Computed values

oxygen on a monolayer of Pt on Ag on Ti(0001) at -2% strain; PET-MAD (a learned potential); ΔE_ads(O, θ = 1/4 ML) -2.37 eV; oxygen adsorption energy for the coverage step from 1/4 to 1/2 ML -1.45 eV; E_ads(O) from 1/2 to 1 ML 0.0262 eV; O–surface stretching frequency at 1/4 ML 388 cm⁻¹
oxygen on a monolayer of Ru on Re(0001); the mean of r2SCAN and BEEF-vdW; ΔE_ads(O, θ = 1/4 ML) -2.96 eV; oxygen adsorption energy for the coverage step from 1/4 to 1/2 ML -2.24 eV; E_ads(O) from 1/2 to 1 ML -1.77 eV; ΔWF at 1/4 ML coverage 0.54 eV; O–surface stretching frequency at 1/4 ML 478 cm⁻¹; ΔE_swap of the top two layers with O adsorbed -0.10 eV/atom
O adsorbed on monolayer Co on Cu(111) under +6% strain; r2SCAN (VASP); ΔE_ads(O, θ = 1/4 ML) -3.67 eV; oxygen adsorption energy for the coverage step from 1/4 to 1/2 ML -2.35 eV; ΔWF at 1/4 ML coverage -0.15 eV; O–surface stretching frequency at 1/4 ML 419 cm⁻¹
O/Ti(0001) (ε = +0.8%); the mean of r2SCAN and BEEF-vdW; ΔE_ads(O, θ = 1/4 ML) -6.10 eV; oxygen adsorption energy for the coverage step from 1/4 to 1/2 ML -5.80 eV; E_ads(O) from 1/2 to 1 ML -5.01 eV; ΔWF at 1/4 ML coverage -0.19 eV; O–surface stretching frequency at 1/4 ML 459 cm⁻¹; ΔE_swap of the top two layers with O adsorbed 0.00 eV/atom
O/Ir(111) (ε = +3%); BEEF-vdW (Quantum ESPRESSO); ΔE_ads(O, θ = 1/4 ML) -1.58 eV; ΔWF at 1/4 ML coverage 0.25 eV; O–surface stretching frequency at 1/4 ML 375 cm⁻¹
O adsorbed on monolayer Hf on Zr(0001) under +2.2% strain; PET-MAD (a learned potential); ΔE_ads(O, θ = 1/4 ML) -7.49 eV; oxygen adsorption energy for the coverage step from 1/4 to 1/2 ML -7.04 eV; E_ads(O) from 1/2 to 1 ML -6.55 eV; O–surface stretching frequency at 1/4 ML 443 cm⁻¹
O adsorbed on monolayer Co on Ir(111) under -4.8% strain; the mean of r2SCAN and BEEF-vdW; ΔE_ads(O, θ = 1/4 ML) -2.89 eV; oxygen adsorption energy for the coverage step from 1/4 to 1/2 ML -2.17 eV; E_ads(O) from 1/2 to 1 ML -1.76 eV; ΔWF at 1/4 ML coverage 0.56 eV; ΔE_swap of the top two layers with O adsorbed 0.37 eV/atom
O/Co(0001) (ε = -2%); the mean of r2SCAN and BEEF-vdW; ΔE_ads(O, θ = 1/4 ML) -2.49 eV; oxygen adsorption energy for the coverage step from 1/4 to 1/2 ML -1.52 eV; E_ads(O) from 1/2 to 1 ML -0.592 eV; ΔWF at 1/4 ML coverage 0.78 eV; O–surface stretching frequency at 1/4 ML 512 cm⁻¹; ΔE_swap of the top two layers with O adsorbed 0.00 eV/atom
O/W(110) (ε = +3%); PET-MAD (a learned potential); ΔE_ads(O, θ = 1/4 ML) -4.92 eV; oxygen adsorption energy for the coverage step from 1/4 to 1/2 ML -5.03 eV; E_ads(O) from 1/2 to 1 ML -4.44 eV; O–surface stretching frequency at 1/4 ML 477 cm⁻¹
O adsorbed on monolayer Ti on Ru(0001) under +4% strain; PET-MAD (a learned potential); ΔE_ads(O, θ = 1/4 ML) -6.83 eV; oxygen adsorption energy for the coverage step from 1/4 to 1/2 ML -6.70 eV; E_ads(O) from 1/2 to 1 ML -6.12 eV; O–surface stretching frequency at 1/4 ML 508 cm⁻¹
O/Hf(0001) (ε = -2.5%); the mean of r2SCAN and BEEF-vdW; ΔE_ads(O, θ = 1/4 ML) -6.14 eV; oxygen adsorption energy for the coverage step from 1/4 to 1/2 ML -5.91 eV; E_ads(O) from 1/2 to 1 ML -5.15 eV; O–surface stretching frequency at 1/4 ML 444 cm⁻¹; ΔE_swap of the top two layers with O adsorbed 0.00 eV/atom
O/Mg/Ru/Mg(0001) at -4.8% strain; PET-MAD (a learned potential); ΔE_ads(O, θ = 1/4 ML) -5.39 eV; oxygen adsorption energy for the coverage step from 1/4 to 1/2 ML -4.85 eV; E_ads(O) from 1/2 to 1 ML -4.00 eV; O–surface stretching frequency at 1/4 ML 394 cm⁻¹
O adsorbed on monolayer Sc on Zr(0001) under +2.2% strain; r2SCAN (our DFT code, free layers: 2, k points: 12, layers: 4); ΔE_ads(O, θ = 1/4 ML) -6.57 eV; ΔWF at 1/4 ML coverage -0.24 eV
O_ads on W/Ta(110) capped with one monolayer of Re (strain = -4.9%); PET-MAD (a learned potential); ΔE_ads(O, θ = 1/4 ML) -4.14 eV; oxygen adsorption energy for the coverage step from 1/4 to 1/2 ML -4.13 eV; E_ads(O) from 1/2 to 1 ML -3.51 eV; O–surface stretching frequency at 1/4 ML 492 cm⁻¹
O/Ru(0001) (ε = +2%); HSE06 (our DFT code); ΔE_ads(O, θ = 1/4 ML) -2.90 eV; ΔWF at 1/4 ML coverage 0.38 eV
O/Pd(111) (ε = +1%); BEEF-vdW (VASP, free layers: 2, k points: 12, layers: 5); ΔE_ads(O, θ = 1/4 ML) -1.18 eV; ΔWF at 1/4 ML coverage 0.59 eV